r2SCAN+D4 predicts that trigonal Ge2Si4As in P-3m1 has a magnetic moment of 0.0 μ_B/atom.
G0W0 with spin-orbit coupling gives trigonal ordered BaIn1.5Ga0.5P2 in P3m1 a calculated band gap Eg of 0.6 eV.
DFT (PBEsol) gives the (112) surface of CuTe2 in Imm2 a surface energy γ of 0.1 J m⁻².
r2SCAN+rVV10 predicts that rhombohedral ordered Sn0.5Ge0.5Se in R3m has a calculated band gap Eg of 0.4 eV.